At the PBEsol level, AuCuAl4 [I422] shows a volume per atom of 16.0 Å³/atom.
At the PBE+D3(BJ) level, CdMg3Se2Te2 [Cmm2] shows a reciprocal of the direction-averaged inverse hole effective mass of 0.326 m0.